DFT results

1. Be2CdS2Se (space group No. 160): r2SCAN meta-GGA volume 18.6 Å³/atom
2. AlGa2InAs4 (space group No. 111): PET-MAD-S 1.6 (machine-learned potential) volume 24.2 Å³/atom
3. In3Co2 (space group No. 164): DFT (PBEsol) volume 17.1 Å³/atom
4. CaC4O4 (space group No. 141), uniaxial strain ε = -0.8% along [100]: r2SCAN meta-GGA volume 13.5 Å³/atom
5. NbTa2Ti3Ge4 (space group No. 38): r2SCAN meta-GGA volume 16.2 Å³/atom
6. CdK2SiSe4 (space group No. 121): PET-MAD-S 1.6 (machine-learned potential) volume 32.2 Å³/atom
7. MnReB8 (space group P2/m): SCAN+rVV10 volume 7.7 Å³/atom
8. ZnK4AsP (space group No. 160): PET-OMat-S (machine-learned potential) volume 36.2 Å³/atom
9. Zn2Ge2PAs3 (space group No. 1), uniaxial strain ε = +2% along [100]: DFT (PBEsol) volume 22.0 Å³/atom
10. Cd3Hg2S4Te (space group No. 160), +0.75% (10-10) biaxial strain: DFT (PBEsol) volume 26.9 Å³/atom
11. VNbN2 (space group No. 25), uniaxial strain ε = +1% along [010]: DFT (PBEsol) volume 9.6 Å³/atom
12. HfTe (space group No. 194): DFT (PBEsol) volume 22.5 Å³/atom
13. PdNiPt2Zr4 (space group No. 6): PET-MAD-S 1.6 (machine-learned potential) volume 18.6 Å³/atom
14. Sn4CaSr (space group No. 10): DFT (PBEsol) volume 30.7 Å³/atom
15. Hg3Cd2Te5 (space group No. 119): PET-OMat-S (machine-learned potential) volume 36.8 Å³/atom
16. Al3BN4 (space group No. 160): r2SCAN meta-GGA volume 9.3 Å³/atom
17. LaKI4 (space group No. 123): LAK volume 44.5 Å³/atom
18. AlCu3Te4 (space group No. 121), uniaxial strain ε = -1% along [001]: r2SCAN meta-GGA volume 26.1 Å³/atom
19. Rh2NiAgAl4 (space group Amm2), at 10 GPa: PET-OMAD-S (machine-learned potential) volume 12.7 Å³/atom
20. In4S4SeTe (space group No. 12): DFT-LDA volume 22.3 Å³/atom
21. Al2NiCo (space group No. 51): PET-OMat-S (machine-learned potential) volume 11.8 Å³/atom
22. Ag2Ca2STeF2 (space group No. 99): r2SCAN+rVV10 volume 18.7 Å³/atom
23. Al2InAs3 (space group No. 44), uniaxial strain ε = -1% along [001]: r2SCAN meta-GGA volume 24.5 Å³/atom
24. PtWSe2Te2 (space group No. 164): rVV10 volume 24.7 Å³/atom
25. Ba3Al2In4 (space group C2/m): SevenNet-l3i5 (machine-learned potential) volume 32.8 Å³/atom
26. In2Ga3P4Sb (space group Cm), -1.2% uniaxial strain along [010]: r2SCAN meta-GGA volume 23.7 Å³/atom
27. NiCo4WSi9 (space group No. 160), uniaxial strain ε = -1.2% along [1-100]: r2SCAN meta-GGA volume 12.9 Å³/atom
28. Sn3Fe13 (space group No. 221): r2SCAN meta-GGA volume 13.3 Å³/atom
29. TiHfLaKO6 (space group No. 216): DFT (PBEsol) volume 12.7 Å³/atom
30. Ag3RbBr6 (space group No. 65): PET-MAD-S 1.6 (machine-learned potential) volume 31.0 Å³/atom
31. PtNi3Ta8 (space group No. 72): r2SCAN meta-GGA volume 16.0 Å³/atom
32. Sc2Y3SiTe5 (space group No. 12): HSE06 hybrid DFT volume 29.4 Å³/atom